- reaction TiCpCl3* → TiCpCl2* + Cl* on Si-terminated C54-TiSi2(111) precovered with 3.7 N(CH3)2 per nm², simulation cell of 1.36 nm² in the surface plane: harmonic transition-state theory on r2SCAN+rVV10//rev-vdW-DF2 (remark: the same calculation in rev-vdW-DF2 missed its lab check on clean surfaces' barriers; the layer rearranges into a higher form than its reference, and a lower one may exist; may be too fast, as any rise to the separated fragments isn't counted) base-10 logarithm of the forward reaction rate constant in s⁻¹ at 200 °C 0.3, base-10 logarithm of the forward reaction rate constant in s⁻¹ at 300 °C 2.5, base-10 logarithm of the forward reaction rate constant in s⁻¹ at 400 °C 4.0, common logarithm of the reaction probability per surface collision from the gas phase at 300 °C, layer blocking not included -8.4
- a bilayer of ZrSSe (S-Zr-Se from the bottom) in AbC CbA stacking, sites lettered from the bottom, anions in capitals: LDA (remark: not checked against measurements) E − E(AbC AcB) 48.66 meV per unit cell, vdW gap d_vdW (atomic plane to atomic plane) 3.376 Å, out-of-plane potential difference (top minus bottom, in vacuum) -206.9 mV
- La-doped polar orthorhombic HfO₂ (Pca2₁) with La on 6.25% of cation sites and charge-compensating vacancies on 1.56% of O sites, epitaxially strained to the (111) plane of the polar phase at 0% biaxial strain, in its own lowest-energy orientation, single Hf₃₀La₂O₆₃ SQS: HSE06 on r2SCAN+rVV10 geometries (remark: not checked against measurements) theoretical bandgap (counting any defect levels) 5.05 eV
- α-cristobalite SiO₂(101) slab with single (Q3) silanols at a coverage of 4.9 nm⁻², Br atom (in BBr2; bonded to B; one of 2 alike) of the adsorbed product of the step O-H* + BBr3 → O-BBr2* + HBr, adsorbed at a surface density of 0.61 × 10¹⁴ per cm²: r2SCAN ΔSCF on r2SCAN+rVV10 geometries (remark: not checked against measurements; the product may have lower forms) Br 3d5/2 XPS chemical shift referenced to the Br atom bonded to B in the free BBr₃ molecule -0.86 eV, initial-state component of the Br 3d5/2 binding energy shift with respect to Br bound to B in gaseous BBr₃ -0.28 eV, screening contribution to the Br 3d5/2 binding energy shift with respect to Br bound to B in gaseous BBr₃ -0.58 eV
- melt-quenched amorphous InGaZnO₄ (quench rate 3 K/ps), Ga atom (bonded to 4 O; 3.70 Å from the defect) at an O vacancy (charge +2; the missing O was bonded to 1 In, 1 Ga and 1 Zn; nearest metals In at 2.1 Å, Ga at 2.4 Å, Zn at 2.7 Å, Ga at 3.6 Å and Ga at 3.7 Å): r²SCAN (remark: such values missed their lab check; a learned potential made the glass; includes a lasting rearrangement of the glass) ⁷¹Ga C_Q 12.5 MHz, electric-field-gradient (EFG) asymmetry η 0.74
- θ-Al2O3 [C2/m], Hf on Al's site next to Mg on Al's site, charge -1, spin 1/2, on the Al site with 6 O at a mean 1.93 Å and the Al site with 6 O at a mean 1.93 Å, about C1 symmetry, nucleus: O with 2 Al at 1.75 to 1.82 Å and 1 Hf at 2.05 Å, 2.05 Å from the atom with the most spin: HSE06 isotropic hyperfine interaction with the oxygen-17 nucleus -31.3 MHz, anisotropic ¹⁷O hyperfine coupling constant b (A∥ = a + 2b) -8.42 MHz, ¹⁷O quadrupolar coupling constant CQ -1.26 MHz, EFG asymmetry (Vxx − Vyy)/Vzz 0.32, net spin within the atom's Voronoi cell 0.079 electrons, atomic s spin population ρs (PAW sphere) 0.003 electrons
- amorphous In-Ga-Zn oxide (In:Ga:Zn = 3:1:1), In atom (neighbours O at 2.14, 2.15, 2.21, 2.26, 2.27 and 2.31 Å; nearest metal Ga at 3.21 Å; 4.72 Å from the defect) at an O vacancy holding one H (charge 0; as H on metal; the missing O was bonded to 3 In; nearest metals In at 2.0 Å, In at 2.1 Å, In at 2.1 Å, Ga at 3.5 Å and In at 3.8 Å): r²SCAN (remark: a learned potential made the glass; it may ionize in a larger cell; this form is never the stable one in HSE06) s contribution to the local spin moment in the PAW sphere 0.004 electrons, p-electron spin moment of the atom within its PAW sphere 0.001 electrons, nd↑ − nd↓ in the atom's PAW sphere 0.001 electrons
- initially bare TiN(100), then modified (N replaced by 3 F: 5.6 per nm²), recoil ejection of F from the surface, kick along the outward normal to the F atom, which has 3 F-Ti bonds to the surface and lies 2.81 Å below the highest atom, 0.71 nm² cell at 0 K, one trajectory after a recoil of 10.77 eV: r2SCAN molecular dynamics peak retarding force on the recoiling fluorine atom 3.91 eV/Å, fluorine height increase Δh at peak force 1.52 Å, θ_exit (from the surface normal, as the F comes clear) 0 °, lateral KE of the ejected F as it comes clear 0.00 eV, slab kinetic energy as the F atom clears the surface 1.29 eV, maximum substrate atom displacement at the moment of F escape 0.72 Å